{"formula": "a-Al2O3 (7.2 OH/nm²)", "case": "reaction Hf(OiPr)4 → Hf(OiPr)3* + OiPr* (Hf(OiPr)4 = tetraisopropoxohafnium), 2.22 nm² cell, gas at 10 Pa", "xc": "transition-state theory on ωB97M-V//r²SCAN+rVV10", "remark": "r2SCAN+rVV10 missed its lab check on sticking probabilities; a higher saddle may lie on the way; an unconfirmed saddle; includes a surface proton's move; one patch of a glass that a learned potential made; other bonds change too; the saddle may be that of another motion; the slab has a lower form; with estimated vibrations", "log10 of the rate constant of the reaction from the adsorbed state in s⁻¹ (250 °C)": 12.2}